Simulation summary

1. ordered Ga$_{0.5}$Al$_{0.5}$P$_{0.5}$As$_{0.5}$ (Pmm2), at 1.5 gigapascals: PBEsol distance from Ga to its farthest first-shell neighbor 2.422 angstrom, ΔV/V$_{0}$ -1.827 %
2. ordered Ga$_{0.125}$Al$_{0.875}$P$_{0.25}$As$_{0.75}$ (Pm), under biaxial strain of -2% in the (100) plane: HSE06 distance from Ga to its farthest first-shell neighbor 2.463 angstrom, ε$_{⊥}$ (normal to the (100) plane) 1.558 %
3. Co$_{3}$GaAl$_{2}$In (C2/m), under biaxial strain of -4.5% in the (001) plane: PBEsol distance from Ga to its farthest first-shell neighbor 2.461 angstrom, ε$_{⊥}$ (normal to the (001) plane) 3.079 %
4. ordered In$_{0.25}$Ga$_{0.5}$Al$_{0.25}$As (Pm), uniaxially strained by +0.75% along [100]: r2SCAN distance from Ga to its farthest first-shell neighbor 2.514 angstrom
5. GaAlBi2 (Pmm2), +1.5% biaxial strain in the (001) plane: r2SCAN distance from Ga to its farthest first-shell neighbor 2.769 angstrom, ε$_{⊥}$ (normal to the (001) plane) -1.460 %
6. CH$_{7}$Ga$_{3}$O (P$\bar{1}$), under biaxial strain of -3.6% in the (010) plane: rVV10 distance from Ga to its farthest first-shell neighbor 1.774 angstrom, ε$_{⊥}$ (normal to the (010) plane) 7.284 %
7. YScGaN$_{3}$ (Imm2), at 2.5 gigapascals: r2SCAN distance from Ga to its farthest first-shell neighbor 2.336 angstrom, ΔV/V$_{0}$ -1.250 %
8. Ca$_{3}$Ga$_{4}$Si$_{2}$ (C2/m), uniaxially strained by -1% along [100]: r2SCAN distance from Ga to its farthest first-shell neighbor 2.413 angstrom, mean strain normal to the load axis 0.172 %
9. ordered Ga$_{0.25}$Al$_{0.75}$P$_{0.5}$As$_{0.5}$ (Amm2), under biaxial strain of -0.8% in the (010) plane: HSE06 distance from Ga to its farthest first-shell neighbor 2.441 angstrom, ε$_{⊥}$ (normal to the (010) plane) 0.484 %
10. Ir$_{2}$Ga$_{5}$ (C2/c), uniaxially strained by -3% along [010]: r2SCAN distance from Ga to its farthest first-shell neighbor 3.058 angstrom, mean strain normal to the load axis 0.756 %
11. InGa$_{3}$Al$_{2}$As$_{2}$Sb$_{4}$ (P1), uniaxially strained by +1% along [010]: HSE06 distance from Ga to its farthest first-shell neighbor 2.694 angstrom, mean strain normal to the load axis -0.231 %
12. ordered In$_{0.125}$Ga$_{0.625}$Al$_{0.25}$As (C2), at 4.5 gigapascals: HSE06 distance from Ga to its farthest first-shell neighbor 2.439 angstrom, ΔV/V$_{0}$ -5.452 %
13. CuAgGa4As2Te4 (C222): HSE06 distance from Ga to its farthest first-shell neighbor 2.641 angstrom
14. ordered In$_{0.75}$Ga$_{0.25}$Te$_{0.5}$S$_{0.5}$ (F222): r2SCAN distance from Ga to its farthest first-shell neighbor 3.533 angstrom
15. In$_{3}$Ga$_{3}$NP$_{4}$As (P1), under biaxial strain of +1.5% in the (010) plane: HSE06 distance from Ga to its farthest first-shell neighbor 2.426 angstrom, ε$_{⊥}$ (normal to the (010) plane) -1.066 %
16. ordered In$_{0.625}$Ga$_{0.375}$P$_{0.5}$As$_{0.5}$ (Cm), under biaxial strain of +1.5% in the (010) plane: HSE06 distance from Ga to its farthest first-shell neighbor 2.531 angstrom, ε$_{⊥}$ (normal to the (010) plane) -0.719 %
17. NaGaCr$_{2}$O$_{8}$ (C2/m), under biaxial strain of +2.4% in the (100) plane: HSE06 distance from Ga to its farthest first-shell neighbor 1.995 angstrom, ε$_{⊥}$ (normal to the (100) plane) -1.497 %
18. ordered CuGa$_{2}$S$_{3}$I$_{0.5}$Br$_{0.5}$ (P1), at 1.5 gigapascals: HSE06 distance from Ga to its farthest first-shell neighbor 2.513 angstrom, ΔV/V$_{0}$ -3.241 %
19. ordered Ga$_{0.8}$Al$_{0.2}$P$_{0.4}$As$_{0.6}$ (Imm2), under biaxial strain of +1.2% in the (010) plane: r2SCAN distance from Ga to its farthest first-shell neighbor 2.463 angstrom, ε$_{⊥}$ (normal to the (010) plane) -0.600 %
20. ordered In$_{0.5}$Ga$_{0.25}$Al$_{0.25}$N (Amm2), uniaxially strained by +0.5% along [100]: HSE06 distance from Ga to its farthest first-shell neighbor 1.977 angstrom, mean strain normal to the load axis -0.136 %